| formula | symmetry | theory | formation energy [eV per atom] |
|---|---|---|---|
| Bi2InK3 | Ibam | r2SCAN+rVV10 | -0.48 |
| Pd2BaSi | R-3m | r2SCAN | -0.71 |
| VMnMg2O6 | P1 | r2SCAN+U | -2.52 |
| BiLaCa2O6 | P21/c | r2SCAN | -2.59 |